At the r²SCAN on HSE06 geometries level, Hf(Al)–C(O) in α-aluminium oxide (charge 0, spin 1/2, about C1 symmetry, nucleus: Al with 5 O at 1.83 to 2.09 Å and 1 C at 1.94 Å, 1.94 Å from the atom with the most spin) (remark: the isotropic part lacks core polarization) shows an isotropic component of the aluminum-27 hyperfine interaction of -29.6 MHz and a ²⁷Al anisotropic hyperfine constant b (A∥ = a + 2b) of 2.42 MHz.
According to PBEsol on HSE06 geometries, N(i)–B(Al) in wurtzite aluminium nitride (#186) (charge +2, spin 1/2, about Cs symmetry, nucleus: Al with 4 N at 1.85 to 2.09 Å, 2.98 Å from the atom with the most spin, mean of 2 alike) (remark: the isotropic part lacks core polarization) has an isotropic component of the aluminum-27 hyperfine interaction of 33.6 MHz and a ²⁷Al anisotropic hyperfine constant b (A∥ = a + 2b) of 4.51 MHz.